DFT results

Calculations on an antimony-on-selenium substitution in Mn2SeTe (P-6m2, #187) (sublattice concentration 1/9) with HSE yield a net spin moment of the cell of 0.209 μB and a largest spin moment on one atom of 4.280 μB.

Calculations on a neutral Te vacancy (3-fold site) in MnBi2Te4 (R-3m) (under +3% of biaxial strain in the (0001) plane, 28-atom cell) with DFT-LDA yield a net spin moment of the cell of 20 μB and a largest spin moment on one atom of 4.660 μB.

With GGA-PBEsol, we obtain for a neutral Sc vacancy in ScGaAl2O6 (R3) (40-atom cell) a net spin moment of the cell of 3 μB and a largest spin moment on one atom of 0.431 μB.

With revPBE, we obtain for Al substituting for Si (site 3 of 5) in PbSi5C6 (P3m1) (1 in 15) (remark: doubtful) a net spin moment of the cell of 0.269 μB and a largest spin moment on one atom of 0.026 μB.

Calculations on an antimony-on-zinc substitution in Mg2ZnO3 (P-3m1, #164) (sublattice concentration 1/6) with r²SCAN (remark: doubtful) yield a net spin moment of the cell of 0.125 μB and a largest spin moment on one atom of 0.009 μB.

With GGA-PBEsol, we obtain for V substituting for Zr in Ba2ZrTiO6 (Fm-3m) (1 in 4) a net spin moment of the cell of 1 μB and a largest spin moment on one atom of 0.578 μB.

Calculations on a titanium-on-antimony substitution in SbAlSe3 (P3m1, #156) (25% Ti doping) with PBE+D3(BJ) (remark: doubtful: the moment doesn't fit the electron count, so bands are partly filled on this k-mesh) yield a net spin moment of the cell of 0.777 μB and a largest spin moment on one atom of 0.695 μB.

Calculations on a neutral In vacancy in In2GaAlAs4 (P-42m) (32-atom cell) with GGA-PBE (remark: doubtful: the moment doesn't fit the electron count, so bands are partly filled on this k-mesh) yield a net spin moment of the cell of 0.887 μB and a largest spin moment on one atom of 0.068 μB.